We ran PBEsol on a 5-atom Bi cluster on Ru(0001), with a full layer of H in fcc hollows (unreacted with the surface) (remark: the same calculation in r2SCAN+rVV10 missed its lab check; a larger cell may hold a lower, longer shape) and found that its ΔE(upright or heaped − flat-lying) is 0.82 eV.
We ran HSE06+D3(BJ)//r2SCAN+rVV10 on In6 adsorbed on single-layer 1T-PtSe$_{2}$ (unreacted with the surface) (remark: the same calculation in r2SCAN+rVV10 missed its lab check; the program warned about an electronic state) and found that its ΔE(upright or heaped − flat-lying) is 0.58 eV.
We ran r2SCAN+rVV10 on Sn4 on S-deficient monolayer MoS$_{2}$ (freestanding, one S vacancy per 16 top S sites) (unreacted with the surface) (remark: this method missed its lab check; the program warned about an electronic state; the flat form isn't level) and found that its ΔE(upright or heaped − flat-lying) is 0.16 eV.
When a 6-atom Zn cluster on Cu(111) (unreacted with the surface) is calculated with r2SCAN+rVV10 (remark: this method missed its lab check; a larger cell may hold a lower, longer shape), the ΔE(upright or heaped − flat-lying) is 0.07 eV.
We ran HSE06+D3(BJ)//r2SCAN+rVV10 on a 6-atom Sn cluster on single-layer hexagonal BN (unreacted with the surface) (remark: the same calculation in r2SCAN+rVV10 missed its lab check) and found that its ΔE(upright or heaped − flat-lying) is -1.23 eV.
We ran PBEsol on Pt6 cluster adsorbed on monolayer MoSe$_{2}$ (unreacted with the surface) (remark: the same calculation in r2SCAN+rVV10 missed its lab check; the program warned about an electronic state) and found that its ΔE(upright or heaped − flat-lying) is -1.05 eV.
We ran PBEsol on a supported Mg_6 cluster on bare TiN(100) (unreacted with the surface) (remark: the same calculation in r2SCAN+rVV10 missed its lab check; a larger cell may hold a lower, longer shape) and found that its ΔE(upright or heaped − flat-lying) is 0.47 eV.
When a 4-atom Re cluster on bare AlN(10-10) (unreacted with the surface) is calculated with PBEsol (remark: the same calculation in r2SCAN+rVV10 missed its lab check), the ΔE(upright or heaped − flat-lying) is 0.65 eV.
When a supported Fe_5 cluster on bare TaC(100) (unreacted with the surface) is calculated with r2SCAN+rVV10 (remark: this method missed its lab check; its magnetic state differs between methods), the ΔE(upright or heaped − flat-lying) is -0.16 eV.
We ran rev-vdW-DF2 on Nb5 adsorbed on single-layer 1T-HfS$_{2}$ (unreacted with the surface) (remark: the same calculation in r2SCAN+rVV10 missed its lab check) and found that its ΔE(upright or heaped − flat-lying) is -0.72 eV.
When a cluster of 2 Zn atoms on the clean β-Mo$_{2}$N(001) surface (unreacted with the surface) is calculated with r2SCAN+rVV10 (remark: this method missed its lab check; the slab's magnetism may be an artefact), the ΔE(upright or heaped − flat-lying) is 0.93 eV.
When Mg_5 adsorbed on pristine rutile TiO$_{2}$(110) (unreacted with the surface) is calculated with r2SCAN+rVV10 (remark: this method missed its lab check; a larger cell may hold a lower, longer shape; depends on the slab's thickness), the ΔE(upright or heaped − flat-lying) is -0.08 eV.
When an adsorbed W_5 cluster on the clean (001) surface of C54-type TiSi$_{2}$ (unreacted with the surface) is calculated with PBEsol (remark: the same calculation in r2SCAN+rVV10 missed its lab check; rests on an intact structure that is metastable against reacting with the surface; the thin slab distorts; the surface is metastable, as it has a lower form), the ΔE(upright or heaped − flat-lying) is -0.46 eV.
When a 2-atom Zn cluster on monolayer MoTe2 (unreacted with the surface) is calculated with r2SCAN+rVV10 (remark: this method missed its lab check), the ΔE(upright or heaped − flat-lying) is 0.25 eV.
When Sb cluster with 3 atoms on Pt(111) (unreacted with the surface) is calculated with PBEsol (remark: the same calculation in r2SCAN+rVV10 missed its lab check; a larger cell may hold a lower, longer shape), the ΔE(upright or heaped − flat-lying) is 2.88 eV.
We ran PBEsol on a 2-atom Zn cluster on Ag(111) (unreacted with the surface) (remark: the same calculation in r2SCAN+rVV10 missed its lab check) and found that its ΔE(upright or heaped − flat-lying) is 0.68 eV.